NiTh(BO3)2 [R-3] by r2SCAN+U (remark: the magnetic order is undecided) -> largest atomic magnetic moment 1.74 μB, saturation magnetic polarisation Js 0.00 T, E(lowest non-FM order) − E(FM) 0.0 meV per magnetic atom
NdRuO₃ perovskite by r2SCAN meta-GGA (remark: 4f moments left out) -> largest atomic magnetic moment 0.57 μB, saturation magnetic polarisation Js 0.00 T, E(lowest non-FM order) − E(FM) -7 meV per magnetic atom
Cu₇HgW₈O₃₂ [C2] by r2SCAN+U -> largest atomic magnetic moment 0.75 μB, saturation magnetic polarisation Js 0.02 T, E(lowest non-FM order) − E(FM) -4 meV per magnetic atom
VO₂ [P1̄] by r2SCAN+U -> largest atomic magnetic moment 0.83 μB, saturation magnetic polarisation Js 0.34 T, E(lowest non-FM order) − E(FM) 2 meV per magnetic atom